Calculated properties

## α-cristobalite SiO2(101) with 2.4 OSiMe3 and 2.4 OH per nm², O atom (in C5H2F6O2; bonded to C, and to Si of the surface; accepting an H bond from O) of reacted hexafluoroacetylacetone (enol) (turned into C6H5F6O2 (with CH3 from the slab, on Si)), coverage 0.61 per nm²
r2SCAN+rVV10 results
remark: one of several forms of this termination; other products may be lower
d_O-C: 1.43 angstrom
bond length between adsorbate O and surface Si: 1.66 angstrom
accepted H-bond length (H···acceptor, O donor): 1.79 angstrom
Δz above the uppermost heavy atom of the adsorbate-free surface: -0.6 angstrom